Calculations on cubic strontium hafnium oxide (Pm-3m starting model) with GGA-PBEsol yield an average volume per atom of 14 Å³ per atom. With GGA-PBEsol, we obtain for Rb2LaReN4 [I-4] a calculated E_g (direct) of 1.962 eV. Calculations on W3Ag2Ni [P4/mmm, no. 123] with PET-OMat-S (machine-learned potential) yield a second-order elastic constant C44 of 101.5 GPa, a Poisson's ratio from the Hill-averaged bulk and shear moduli of 0.389, a longitudinal sound speed in the polycrystalline material of 4.198 km s⁻¹, an aggregate shear-wave velocity V_S of 1.787 km s⁻¹ and a Debye temperature (elastic) of 241.4 K. Calculations on LuMoN2 [R-3m] with GGA-PBEsol yield a DOS near E_F (about ±0.2 eV) of 0.380 states/eV per atom and a mean magnitude of the group velocity on the Fermi surface of 4.647 10⁵ m/s.